Simulation summary

r2SCAN + SOC predicts that MgCoNiAl (F4̄3m, no. 216) has a magnetocrystalline anisotropy constant of 0.073 MJ/m³ and a magnetocrystalline anisotropy (MCA) of 0.023 meV per magnetic atom.
r2SCAN predicts that the 193Ir Mössbauer spectrum of ScIrIn5 (P4/mmm) has a quadrupolar splitting for Ir of 0.91 mm/s, an electric field gradient Vzz at Ir of 5.88 ×10²¹ V/m² and a ηQ(Ir) of 0.00.
HSE06 predicts that V_La in Ca₂LaNbO₆ (Pc, no. 7) has a (2+/3+) charge transition level above the VBM of 0.22 eV and a (+/2+) charge transition level above the VBM of 0.96 eV.
HSE06 + SOC gives holes in 10H-SiC (P3m1) an absolute Seebeck coefficient S(T = 900 K) at doping level N = 1e+18 cm⁻³ of 738 μV/K, an absolute Seebeck coefficient S(T = 900 K) at doping level N = 1e+19 cm⁻³ of 539 μV/K, an absolute Seebeck coefficient S(T = 900 K) at doping level N = 1e+20 cm⁻³ of 342 μV/K and an absolute Seebeck coefficient S(T = 900 K) at doping level N = 1e+21 cm⁻³ of 156 μV/K.
r2SCAN gives SrIrCu₂ (R3m, no. 160) an electric field gradient Vzz at Ir of 21.0 ×10²¹ V/m² and a ηQ(Ir) of 0.00.
r2SCAN+rVV10 predicts that dilithium tartrate (C₄H₄Li₂O₆) (Cc, no. 9) (300 K) has a percentage contribution of four-phonon processes to the scattering of heat-carrying phonons of 12 and a coherence contribution to lattice thermal conductivity in percent of 13.
r2SCAN with HSE06 band edges predicts that Ni_Mg in MgSb₂O₄ (P4₂/mbc, no. 135) (growth conditions giving the lowest defect formation energy) has a formation energy in the +2 charge state with the Fermi level at the valence band maximum of -0.37 eV, a formation energy in the +1 charge state with the Fermi level at the valence band maximum of -0.74 eV and a formation energy in the 0 charge state with the Fermi level at the valence band maximum of 0.00 eV.
r2SCAN gives the 193Ir Mössbauer spectrum of TaRhIrGa (I-4m2) a quadrupolar splitting for Ir of -0.78 mm/s, an electric field gradient Vzz at Ir of -5.07 ×10²¹ V/m² and a ηQ(Ir) of 0.00.